Simulation summary

Q: What does DFT-r2SCAN give for a (010)-oriented surface of In2Ag5 (Cccm, No. 66)?
A: The work function is 4.17 eV.

Task: estimate the DFT-r2SCAN result for a (331)-oriented surface of Heusler MnCo2Sb (Fm-3m, No. 225).
Answer: work function 4.23 eV

Task: estimate the DFT-r2SCAN result for a (151)-oriented surface of Sn5La2 (Cmmm, No. 65).
Answer: work function 3.55 eV

Task: estimate the DFT-r2SCAN result for a (11-20)-oriented surface of GaCo4Fe2Si (R-3m, No. 166).
Answer: work function 4.74 eV

Task: estimate the DFT-r2SCAN result for a (11-22)-oriented surface of hexagonal molybdenum monophosphide.
Answer: work function 4.54 eV

Task: estimate the DFT-r2SCAN result for a (0001)-oriented surface of Hf2C (P-3m1, No. 164).
Answer: work function 4.71 eV

Task: estimate the DFT-r2SCAN result for a (112)-oriented surface of Fe2MnB4 (Immm, No. 71).
Answer: work function 5.02 eV

Q: What does r²SCAN+rVV10 give for the (321) surface of Nb3Au (Pm-3n)?
A: The work function is 4.01 eV.